First-principles data

DFT-r2SCAN predicts that Ga2Sc5Sb in I4/mcm, no. 140 has a ρ of 4.70 g/cm^3, a signed distance to the hull of all other phases (positive above) of 9 meV atom⁻¹, a cohesive energy E_c of 4.28 eV/atom and a DOS(E_F) of 0.83 per eV per atom.
DFT-r2SCAN predicts that Sc3Bi2S in P-3m1 has a ρ of 6.84 g/cm^3, a signed distance to the hull of all other phases (positive above) of 90 meV atom⁻¹, a cohesive energy E_c of 4.45 eV/atom and a DOS(E_F) of 0.37 per eV per atom.